Within r2SCAN+rVV10, CuAu (101)/Mo2N (001) is found to have a work of separation of 2.89 J/m², a work of adhesion (at most twice the metal's surface energy) of 2.81 J/m², a contact angle of 0 degrees and a spacing of 2.17 Å. Within r2SCAN+rVV10, the CaHI (001) (P4/nmm)/SrN2O6 (100) (Pa-3) interface is found to have a work of separation of 0.151 J/m², a shortest distance across of 3.43 Å and an interface dipole of -0.0335 eV. Within r2SCAN+rVV10, the LaRhO3 (001) (Pnma)/AlInP2 (112) (P-4m2) [zincblende (110)] interface, fit 2 is found to have a work of separation of 2.26 J/m², a shortest distance across of 1.86 Å and an interface dipole of -0.899 eV. the Hf3Ge2 (100) (P4/mbm)/Au (100) (Fm-3m) interface, fit 4 was studied in r2SCAN+rVV10, where its work of separation equals 3.77 J/m², its shortest distance across equals 2.47 Å and its contact potential equals -1.58 eV. Within r2SCAN+rVV10, the Pt3Si (110) (C2/m)/Cu (110) (Fm-3m) interface, fit 3 is found to have a work of separation of 3.26 J/m², a shortest distance across of 2.30 Å and a contact potential of 0.985 eV. the SrSe (100) (Fm-3m)/Ca2PI (0001) (R-3m) interface, fit 2 was studied in r2SCAN+rVV10, where its work of separation equals 0.196 J/m², its shortest distance across equals 3.40 Å and its interface dipole equals 0.210 eV. R32 Ni3S2(01-12) on P3121 BaZnO2(10-12), fit 2 was studied in r2SCAN+rVV10 (remark: this method failed a lab check: work of separation), where its work of separation equals 1.16 J/m². Within r2SCAN+rVV10, the Sc2Te3 (001) (Fddd)/Xe (100) (Fm-3m) interface, fit 2 is found to have a work of separation of 0.127 J/m², a shortest distance across of 3.40 Å and an interface dipole of 0.402 eV.